CsSrF3 (Pm-3m) by DFT (PBEsol) -> G_VRH 21.47 GPa, Young's modulus (Voigt–Reuss–Hill average) 55.47 GPa, elastic stiffness constant C11 98.86 GPa, elastic stiffness constant C12 17.23 GPa, elastic stiffness constant C44 13.54 GPa, Poisson's ratio (Hill) 0.292
InGaSe2 (R3m), two-dimensional crystal, 2 layers thick by PET-MAD-S 1.6+D3(BJ) (machine-learned potential) -> cleavage energy Ecl 0.3 J m⁻²
Nb4AsP3 (C2), neutral phosphorus vacancy (V_P) (site 1 of 2), 32-site supercell by DFT (PBE) -> average nearest-neighbor outward relaxation at the defect site 0.021 angstrom, maximum change in position of a host atom 0.054 angstrom
SnGeSi2O8 (P1) by PBE+D3(BJ) -> effective mass of electrons 0.69 m_0
TiNbCN (P-1), neutral titanium vacancy (V_Ti), 32-atom supercell, elemental reference states by vdW-DF-C09 (remark: doubtful: it includes the strain energy of another functional's geometry) -> energy of formation 5.0 eV
Ba2H3NO6 (P-62m), barium-site lanthanum (La_Ba), 1/4 substitution by DFT (PBEsol) -> computed largest energy gap near the Fermi level 3.050 eV, computed E_LUMO − E_HOMO 0.000 eV
ZrSiC2 (10-10) (P63mc), d_slab = 5.9 Å by DFT (PBE) -> electron affinity χ 3.6 eV
Co2HfSi2 (100) (I4/mmm), d_slab = 3.7 Å by PET-OMat-S (machine-learned potential) -> surface energy σ 2.3 J m⁻²
ScIn3N4 (Pm-3m), Hg substituting for Sc, 1 in 4 by DFT (PBEsol) -> total magnetic moment per cell 1 μB, largest local spin magnetic moment μ_spin 0.101 μB
AlCo (P-6m2), cobalt-site iron (Fe_Co), 1/18 substitution by DFT (PBEsol) -> energy of substitution 0.4 eV
Mo2WSn6 (C222) by mBJ (remark: doubtful) -> effective mass of electrons 0.53 m_0
ZnS (I-4m2), P substituting for S, under -1% of biaxial strain in the (001) plane, 25% P by DFT (PBEsol) -> lattice constant a 3.751 angstrom, c 5.469 angstrom, ⟨d⟩ from the doped site to its 4 NNs 2.299 angstrom, ΔV/V (per-atom volumes) 0.849 %
B2 AlPt (110) (Pm-3m), d_slab = 8.7 Å by DFT (PBE) -> average DOS within approximately ±0.2 eV of the Fermi level 0.390 states/eV per atom
Ga4Sb2AsP (P-42m) by DFT (r2SCAN) -> volume 25 Å³/atom
cubic AlP (110), d_slab = 3.9 Å by hybrid DFT (HSE06) -> computed E_gap 3.1 eV; vs measured: bulk AlP (zincblende, F-43m): band gap 2.42 eV (300 K, indirect)
HfZrSiGe (Pmn21) by PET-MAD-S 1.6 (machine-learned potential) -> volume 18 Å³/atom
InPbTe2, (110) surface slab, approx. thickness: 13 Å, orientation: {100} (parent cubic basis) by DFT (PBE) (remark: doubtful) -> average DOS within approximately ±0.2 eV of the Fermi level 0.350 states/eV per atom
Zr2CN (P4/mmm) by DFT (PBE) -> computed E_gap 0.0 eV
mixed-valence perovskite CsAuCl3, neutral copper interstitial (Cu_i), 30-site supercell by DFT (PBEsol) (remark: doubtful) -> total magnetic moment per cell 0.396 μB, largest local spin magnetic moment μ_spin 0.079 μB
YSc5N6 (100) (C2/m), d_slab = 9.6 Å by DFT (LDA) -> ionisation energy 3.6 eV
Pb3Sn2Se4S (Cm) by DFT (PBEsol) -> E_f -0.5 eV/atom
MgCuAl2 (Cmcm), (001) surface, 14.1 Å film by DFT (LDA) -> electron work function 4.4 eV
ScAlO3 (11-20) (R3c), d_slab = 7.7 Å by DFT (PBE) -> electron affinity χ 2.8 eV
WNbSi4 (I41/amd), (001) surface, 4.0 Å film by DFT (r2SCAN) -> average DOS within approximately ±0.2 eV of the Fermi level 0.951 states/eV per atom
Nb2AsP (010) (Imm2), d_slab = 6.8 Å by optB88-vdW (remark: doubtful: it includes the strain energy of another functional's geometry) -> surface energy σ 2.5 J m⁻²
LaTaO4 (Cmc21) by hybrid DFT (HSE06) -> computed E_gap 5.0 eV
HgZnTe2 (P-4m2), neutral Zn vacancy, 32-atom cell, from the pure elements by PET-OMat-S (machine-learned potential) -> energy of formation 1.7 eV
Mg3Se2S (010) (Cmc21), d_slab = 7.2 Å by DFT (PBEsol) -> computed E_gap 2.9 eV
theta-Al2O3, oxygen-site nitrogen (N_O) (site 2 of 3), with 16.7% nitrogen by DFT (PBEsol) -> lattice constant a 12.13 angstrom, b-axis lattice constant 2.961 angstrom, c 5.567 angstrom, ⟨d⟩ from the doped site to its 3 NNs 1.851 angstrom, ΔV/V (per-atom volumes) 2.835 %
BaZrO3 (I4/mcm) by DFT (PBE) -> lattice constant a 5.983 angstrom, c 8.464 angstrom
Pt3TeSe5 (P3m1), neutral selenium-on-tellurium antisite (Se_Te), 36-atom supercell, elemental reference states by PET-OMAD-S (machine-learned potential) (remark: doubtful: it includes the strain energy of another functional's geometry) -> energy of formation -0.2 eV
Sc4Se3Te3 (P2/m) by MACE-MPA-0+D3(BJ) (machine-learned potential) -> volume 26 Å³/atom